Compound; Symmetry; Case; Theory; Result
ScTaO4; P2/m; sheet, 2 layers; rVV10; ionization potential 8.1 eV
Sr2CN2ClBr; Cm, monoclinic; I replacing Cl (ICl), 1/6 substitution; HSE06; "lattice constant a 9.835 Å; lattice constant b 4.328 Å; lattice constant c 7.556 Å; mean distance from the doped site to its 14 nearest neighbours 3.573 Å; change in volume per atom 1.954 %"